DFT results

Formula	Space group	Functional	Result
Sc2Si3Ge	Pm	MGGAC	density of states within about 0.2 eV of the Fermi level 0.350 states/eV per atom
WPd3	P4/mmm	BEEF-vdW	density of states within about 0.2 eV of the Fermi level 0.791 states/eV per atom; mean Fermi velocity 4.572 10⁵ m/s